Calculated properties

CH₃CH₂OH(a) → CH₃CH₂O(a) + H(a) on the Rh(111) surface with a preadsorbed fluorine density of 9.9 atoms/nm², 1.01 nm² surface supercell by r2SCAN+rVV10//rev-vdW-DF2 (remark: the same calculation in rev-vdW-DF2 missed its lab check on clean surfaces' barriers; the barrier may be too high, as the path starts above the reactants' lowest state; the slab's lower magnetic state isn't used) -> activation barrier from the adsorbed reactant 2.12 eV, reverse activation barrier from the separately adsorbed products 1.36 eV, energy of the transition state relative to the gas-phase reactant 0.30 eV, energy of the transition state less that on the clean surface, both relative to the gas 0.40 eV
dissociation of adsorbed Si₃H₈ into adsorbed SiH₃SiHSiH₃ and H on the Cl-covered, Si-terminated NiSi₂(111) surface (8.7 Cl nm⁻²), 1.15 nm² surface supercell by r2SCAN+rVV10//rev-vdW-DF2 (remark: the same calculation in rev-vdW-DF2 missed its lab check on clean surfaces' barriers; the surface itself rearranges) -> activation barrier from the adsorbed reactant 1.81 eV, reverse activation barrier from the separately adsorbed products 0.94 eV, energy of the transition state relative to the gas-phase reactant 1.44 eV, energy of the transition state less that on the clean surface, both relative to the gas 1.43 eV
surface reaction IrF₆(ads) → IrF₅(ads) + F(ads) on Al/Ir-terminated IrAl(110) initially covered with CH₃ at 6.8 per nm², 1.02 nm² surface supercell by rev-vdW-DF2 (remark: this method missed its lab check on clean surfaces' barriers; an adsorbed state may be short-lived; the saddle has no imaginary mode on a rigid slab) -> activation barrier from the adsorbed reactant 0.05 eV
reaction Ru(CH2CHCHCH2)(PhEt)* → Ru(CH2CHCHCH2)* + PhEt* on Ru(0001) precovered with 7.5 H per nm², 1.59 nm² cell, PhEt: ethylbenzene by rev-vdW-DF2 (remark: this method missed its lab check on clean surfaces' barriers; a bond is so stretched that an adsorbate may be little more than its pieces) -> activation barrier from the adsorbed reactant 0.04 eV
elementary reaction WO₂* → WO* + O* on Si-terminated WSi₂(112) (tetragonal phase) at a preadsorbed Si coverage of 16.9 nm⁻², 1.24 nm² surface supercell by rev-vdW-DF2 (remark: this method missed its lab check on clean surfaces' barriers; the surface itself rearranges; an adsorbed state may be short-lived; the layer has a lower arrangement that the search missed) -> activation barrier from the adsorbed reactant 0.02 eV
surface reaction Ir(CH₂CHCH₂)(CO)_ads → Ir(CO)_ads + CH₂CHCH₂_ads over Ir(100) by r2SCAN+rVV10//rev-vdW-DF2 (remark: the same calculation in rev-vdW-DF2 missed its lab check) -> activation barrier from the adsorbed reactant 0.38 eV
reaction HfCp2(NH)* → HfCp(NH)* + (Cp)* on Hf/N-terminated HfN(100) by r2SCAN+rVV10//rev-vdW-DF2 (remark: the same calculation in rev-vdW-DF2 missed its lab check; an adsorbate's ring lies on the surface, and has nearly left its metal) -> activation barrier from the adsorbed reactant 0.25 eV
cleavage of SiH₂I₂* into SiHI₂* + H* on a CoSi₂(111) slab terminated by Si and pre-covered by 0.7 iPr-dad per nm², 1.49 nm² cell, iPr-dad: 1,4-diisopropyl-1,4-diazabutadiene by optB88-vdW//rev-vdW-DF2 (remark: the same calculation in rev-vdW-DF2 missed its lab check on clean surfaces' barriers; the saddle is mainly another motion than the bond's breaking) -> activation barrier from the adsorbed reactant 0.42 eV, reverse activation barrier from the separately adsorbed products 1.54 eV, energy of the transition state relative to the gas-phase reactant -0.39 eV
the reaction Ni(Cp)* → Ni* + (Cp)* on Al-terminated NiAl(100) by optB88-vdW//rev-vdW-DF2 (remark: the same calculation in rev-vdW-DF2 missed its lab check; a much lower path may exist; the saddle is mainly another motion than the bond's breaking) -> activation barrier from the adsorbed reactant 0.91 eV
decomposition of adsorbed MoOBr₃ to adsorbed MoBr₃ and adsorbed O on the silicon-terminated (10-11) face of hexagonal MoSi₂ by r2SCAN+rVV10//rev-vdW-DF2 (remark: the same calculation in rev-vdW-DF2 missed its lab check; the surface itself rearranges; further bonds break past the saddle) -> activation barrier from the adsorbed reactant 0.95 eV
reaction MoO2(acac)2* → MoO2(CH3C(O)CC(CH3)O)(acac)* + H* on Mo(110) precovered with 1.1 acac per nm², 1.75 nm² cell, acac: acetylacetonate by RPBE//rev-vdW-DF2 (remark: the program warned about an electronic state; the barrier may be far too high, as the path may not begin at the reactant's lowest pose; the search may have missed a lower arrangement of the layer) -> activation barrier from the adsorbed reactant 0.63 eV
the reaction SiHI3* → SiHI2* + I* on Ni-terminated δ-Ni2Si(100) (axes b < a < c) precovered with 2.9 PF3 per nm², 1.05 nm² cell by optB88-vdW//rev-vdW-DF2 (remark: the same calculation in rev-vdW-DF2 missed its lab check on clean surfaces' barriers; the layer rearranges into a higher form than its reference, and a lower one may exist; an adsorbate has partly split; an adsorbed state may be short-lived) -> activation barrier from the adsorbed reactant 0.25 eV
dissociation of adsorbed MoO₂Cl₂ into adsorbed MoOCl₂ and O on the I-covered, Si-terminated Mo₃Si(110) surface (5.9 I nm⁻²), 1.35 nm² surface supercell by RPBE//rev-vdW-DF2 (remark: the barrier may be far too high, as the path may not begin at the reactant's lowest pose; the saddle has no imaginary mode on a rigid slab; the layer rearranges into a higher form than its reference, and a lower one may exist; the reactant is unbound in this method, so this means little) -> activation barrier from the adsorbed reactant 0.97 eV
bond-breaking step that turns adsorbed RuCl(CO) into adsorbed Ru(CO) plus chlorine adatom on Al/Ru-terminated RuAl(110) by r2SCAN+rVV10//rev-vdW-DF2 (remark: the same calculation in rev-vdW-DF2 missed its lab check; the slab's lower magnetic state isn't used) -> activation barrier from the adsorbed reactant 0.62 eV
reaction AlH(dmap)* → Al(dmap)* + H* on Al/Cu-terminated θ-CuAl2(101), dmap: 1-dimethylamino-2-propoxide by r2SCAN+rVV10//rev-vdW-DF2 (remark: the same calculation in rev-vdW-DF2 missed its lab check) -> activation barrier from the adsorbed reactant 0.35 eV
surface reaction Pt(CH₂CHCH₂)(CH₂CHCH)_ads → Pt(CH₂CHCH₂)_ads + CH₂CHCH_ads over Pt(111) by rev-vdW-DF2 (remark: this method missed its lab check) -> activation barrier from the adsorbed reactant 0.34 eV